First-principles data

crystal	symmetry	functional	result
tetragonal Ga2Ag2Ca	P4/nmm	DFT-r2SCAN	reflectance (λ = 450 nm) 69 %; reflectance (λ = 550 nm) 78 %; reflectance (λ = 633 nm) 81 %; reflectance (λ = 650 nm) 80 %
monoclinic UTl2RbSe4	P2/m	r²SCAN+rVV10	energy above the convex hull 66 meV per atom; cohesion energy 3.81 eV atom⁻¹; calculated density 6.85 g/cm³; energy of formation including the spin-orbit interaction -0.994 eV atom⁻¹
cubic AmAgFr2I6	Fm-3m	r²SCAN+rVV10	electronic density of states at the Fermi level N(E_F) 0.54 per eV per atom
monoclinic NiNb2S5	C2/m	DFT-r2SCAN	Ni 3d partial density of states at the Fermi level per eV per Ni atom 0.34; Nb 4d partial density of states at the Fermi level per eV per Nb atom 0.76; S 3p partial density of states at the Fermi level per eV per S atom 0.17
Cs2AgI	Cmcm	r²SCAN+rVV10	interband absorption edge 0.58 eV; opaque-surface solar absorptance α_sol 76 %; T_vis of a 10 nm film 77 %; spectral width of the indefinite-permittivity range 0.04 eV; interband ε_2 averaged over 800–2500 nm 4.6
Ta4Nb4Rh	I4/mmm	DFT-r2SCAN	shear modulus μ 63.4 GPa; E 172 GPa; negative ratio of transverse to axial strain 0.36; calculated density 12.7 g/cm³; bulk modulus (K) 205 GPa; universal anisotropy index A^U 0.10
rhombohedral InRuZr6	R-3	DFT-r2SCAN	CIELAB lightness L* 80; a* coordinate in CIELAB color space 0.00; b* (CIELAB color) 3; CIELAB chroma C* 3
trigonal InMnKF6	P-31c	r²SCAN+U	saturation magnetization 0.38 T
monoclinic C10H10CdCl2N2	P2_1/c	r²SCAN+rVV10	pressure derivative of the band gap -30.9 meV/GPa; theoretical slope of E_g versus the natural logarithm of volume 0.41 eV; theoretical dE_g^dir/d ln V -0.58 eV; bulk modulus (K) 13.4 GPa
orthorhombic FeZr4N2	Cmcm	DFT-r2SCAN	largest spin magnetic moment in an atom-centered sphere 1.82 Bohr magnetons
tetragonal RhLaBaO4	I4mm	DFT-HSE06	theoretical E_g^dir 2.51 eV; theoretical energy gap including spin-orbit interaction 1.56 eV; theoretical direct gap E_g,dir with spin-orbit coupling included 2.47 eV
monoclinic CoPbRbCl5	C2/c	r²SCAN+U+rVV10	theoretical band-gap energy 3.13 eV
monoclinic Mn(HSO4)2·H2O	P2_1/c	DFT-HSE06	magnitude of the largest Mn magnetic moment within atomic spheres 4.30 Bohr magnetons
monoclinic Al11PdMg17	Cm	DFT-r2SCAN	enthalpy of formation -0.08 eV atom⁻¹
LaYAgAl	F-43m	DFT-r2SCAN	5d-projected electron count per La site in the occupied bands 2.4; band center ε_5d − E_F of occupied La states -1.97 eV; 4f-projected electron count per La site in the occupied bands 0.1; band center ε_4f − E_F of occupied La states -1.30 eV; 4d-projected electron count per Y site in the occupied bands 1.8; band center ε_4d − E_F of occupied Y states -1.82 eV
monoclinic CrKO3Cl	P2_1/c	DFT-r2SCAN	enthalpy of formation -1.88 eV atom⁻¹
orthorhombic BiGe4Te5	Immm	r²SCAN+rVV10	single-crystal elastic constant C44 0.8 GPa; single-crystal elastic constant C55 40.2 GPa; single-crystal elastic constant C66 14.0 GPa
monoclinic CrMgAs2O7	P2_1/c	r²SCAN+U	cell volume per atom 12.3 Å³ per atom
monoclinic Al2Ag4Ca3	C2/m	DFT-r2SCAN	Ca 3d partial density of states at the Fermi level per eV per Ca atom 0.46; Ag 4d partial density of states at the Fermi level per eV per Ag atom 0.049; Al 3p partial density of states at the Fermi level per eV per Al atom 0.88
zinc-blende CrN	-	DFT-r2SCAN	first-neighbor distance r(Cr–N) 1.90 angstrom
monoclinic Ta2O5	Cm	DFT-r2SCAN	single-crystal elastic constant C44 68.7 GPa; single-crystal elastic constant C55 84.9 GPa; single-crystal elastic constant C66 62.7 GPa; single-crystal elastic constant C15 -29.0 GPa; single-crystal elastic constant C25 19.8 GPa; single-crystal elastic constant C35 -37.5 GPa
cubic RuFeVSi	F-43m	DFT-r2SCAN	single-crystal elastic constant C11 297 GPa; single-crystal elastic constant C12 190 GPa; single-crystal elastic constant C44 123 GPa
orthorhombic In5Zn3Ca2	Ibam	DFT-r2SCAN	electric field gradient V_zz at Ca 1.03 ×10²¹ V/m²; asymmetry parameter η of the Ca EFG tensor 0.15; magnitude of C_Q(Ca) 1.02 MHz; highest Ca NQR frequency 0.218 MHz
monoclinic BiSbBr6	C2	r²SCAN+rVV10 shifted to the HSE06 gap	RI (long-wavelength limit) 2.34; ε_inf 5.49; real refractive index (589 nm) 2.52; birefringence Δn at long wavelengths 0.050; birefringence Δn at 589 nm 0.063; Abbe coefficient 9.5
Li2Ba3Si2	Pbcm	r²SCAN shifted to the HSE06 gap	refractive index along the a axis at 589 nm 4.13; index of refraction for b-polarized light (589 nm) 3.77; index of refraction along c at a wavelength of 589 nm 3.76
hexagonal MoZnN2	P6_3/mmc	DFT-r2SCAN	3d-projected electron count per Zn site in the occupied bands 10; occupied Zn 3d band center relative to the valence band maximum -7.48 eV; 4d-projected electron count per Mo site in the occupied bands 4.3; occupied Mo 4d band center relative to the valence band maximum -4.27 eV; 2p-projected electron count per N site in the occupied bands 4.3; occupied N 2p band center relative to the valence band maximum -5.02 eV
monoclinic Ga2AgSc2	C2/m	DFT-r2SCAN	reflectance (λ = 450 nm) 41 %; reflectance (λ = 550 nm) 47 %; reflectance (λ = 633 nm) 49 %; reflectance (λ = 650 nm) 50 %
BaPtPuO6	P-31c	DFT-HSE06	theoretical band-gap energy 2.01 eV
orthorhombic BaSb2Xe5F22	Fmmm	DFT-r2SCAN	cell volume per atom 19.3 Å³ per atom
tetragonal SbTe3	P4/mmm	r²SCAN+rVV10	cell volume per atom 31.3 Å³ per atom
monoclinic Np2CrNa3S6	C2/m	DFT-r2SCAN	spin splitting between the valence band edges 2.00 eV; absolute difference between majority- and minority-spin CBM energies 0.85 eV
Pb5ZrTi4O15	Cmm2	r²SCAN + SOC	electronic band gap at the r2SCAN+SOC level 2.27 eV